Sn$_3$PbGe$_8$ (space group Cm, #8) was studied in r²SCAN, where its bulk elastic modulus equals 55 GPa.